crystal, space group, case, method, ⁶⁹Ga quadrupole coupling constant [MHz], integrated spin magnetization in the atom's Voronoi volume [electrons]
wurtzite GaN, P63mc, "B on Ga's site next to interstitial N, charge +1, spin 1, about Cs symmetry, nucleus: Ga with 4 N at 1.89 to 2.12 Å, 2.12 Å from the atom with the most spin", DD-PBE0 on HSE06 geometries, 67.5, 0.018